Simulation summary

At the r2SCAN+U level, Li2MnTiO4 (I-4m2) shows a maximum local magnetic moment of 4.05 μ_B, a μ<sub>0M</sub> of 0.00 T and a ferromagnetic stabilization energy relative to the lowest competing magnetic order of -40 meV per magnetic atom.
According to PBE, Pt<sub>2</sub>FeMn (P4/mmm) has a maximum local magnetic moment of 3.64 μ_B, a μ<sub>0M</sub> of 0.72 T, a magnitude of the spin polarisation of the Fermi-level density of states of 64 % and a ferromagnetic stabilization energy relative to the lowest competing magnetic order of -172 meV per magnetic atom.
At the r2SCAN level, TaNiBa<sub>2</sub>O<sub>6</sub> (R3m) (remark: the magnetic order is undecided) shows a maximum local magnetic moment of 1.63 μ_B, a μ<sub>0M</sub> of 0.08 T and a ferromagnetic stabilization energy relative to the lowest competing magnetic order of 0.0 meV per magnetic atom.
At the PBE level, NiKCl<sub>3</sub> (P6<sub>3</sub>/mmc) shows a maximum local magnetic moment of 1.45 μ_B, a μ<sub>0M</sub> of 0.00 T and a ferromagnetic stabilization energy relative to the lowest competing magnetic order of -12.5 meV per magnetic atom.
According to r2SCAN+U, In<sub>2</sub>Mn<sub>3</sub>O<sub>8</sub> (C2/m) has a maximum local magnetic moment of 3.33 μ_B, a μ<sub>0M</sub> of 0.00 T and a ferromagnetic stabilization energy relative to the lowest competing magnetic order of -12 meV per magnetic atom.
According to r2SCAN+rVV10, Gd<sub>3</sub>(OH)<sub>3</sub>S<sub>3</sub>·H<sub>2</sub>O (Cm) has a maximum local magnetic moment of 6.89 μ_B, a μ<sub>0M</sub> of 0.00 T and a ferromagnetic stabilization energy relative to the lowest competing magnetic order of -2 meV per magnetic atom.
At the r2SCAN level, Cr<sub>5</sub>MnO<sub>16</sub> (P2<sub>1</sub>/c) (remark: the magnetic order is undecided) shows a maximum local magnetic moment of 2.40 μ_B, a μ<sub>0M</sub> of 0.04 T and a ferromagnetic stabilization energy relative to the lowest competing magnetic order of -14 meV per magnetic atom.
At the r2SCAN+U level, NiIrO4 (I41md) shows a maximum local magnetic moment of 1.37 μ_B, a μ<sub>0M</sub> of 0.20 T, a magnitude of the spin polarisation of the Fermi-level density of states of 35 % and a ferromagnetic stabilization energy relative to the lowest competing magnetic order of 65.4 meV per magnetic atom.
According to r2SCAN+rVV10, MgMn2P2 (P-3m1) has a maximum local magnetic moment of 3.74 μ_B, a μ<sub>0M</sub> of 0.00 T and a ferromagnetic stabilization energy relative to the lowest competing magnetic order of -437 meV per magnetic atom.
At the PBE level, Ti3Fe3Si2B (P-62m) shows a maximum local magnetic moment of 0.83 μ_B, a μ<sub>0M</sub> of 0.00 T, a magnitude of the spin polarisation of the Fermi-level density of states of 0.0 % and a ferromagnetic stabilization energy relative to the lowest competing magnetic order of -22 meV per magnetic atom.
According to PBE, Mo<sub>2</sub>K<sub>3</sub>Cl<sub>9</sub> (R3) has a maximum local magnetic moment of 1.29 μ_B, a μ<sub>0M</sub> of 0.00 T and a ferromagnetic stabilization energy relative to the lowest competing magnetic order of -141 meV per magnetic atom.
According to r2SCAN+U, FeBiSr<sub>2</sub>O<sub>6</sub> (C2/m) has a maximum local magnetic moment of 3.95 μ_B, a μ<sub>0M</sub> of 0.00 T and a ferromagnetic stabilization energy relative to the lowest competing magnetic order of -87 meV per magnetic atom.
At the r2SCAN+U level, Fe2OF4 (Amm2) shows a maximum local magnetic moment of 3.98 μ_B, a μ<sub>0M</sub> of 0.00 T and a ferromagnetic stabilization energy relative to the lowest competing magnetic order of -176 meV per magnetic atom.
At the r2SCAN+U level, MnRaO<sub>2</sub> (P4<sub>1</sub>2<sub>1</sub>2) shows a maximum local magnetic moment of 3.97 μ_B, a μ<sub>0M</sub> of 0.00 T and a ferromagnetic stabilization energy relative to the lowest competing magnetic order of -38.1 meV per magnetic atom.
At the PBE level, NbNiF<sub>6</sub> (R-3) shows a maximum local magnetic moment of 1.33 μ_B, a μ<sub>0M</sub> of 0.10 T, a magnitude of the spin polarisation of the Fermi-level density of states of 100 % and a ferromagnetic stabilization energy relative to the lowest competing magnetic order of 35 meV per magnetic atom.
According to r2SCAN, Nb3Ni12Rh8B6 (Fm-3m) (remark: the magnetic order is undecided) has a maximum local magnetic moment of 0.22 μ_B, a μ<sub>0M</sub> of 0.13 T and a magnitude of the spin polarisation of the Fermi-level density of states of 11 %.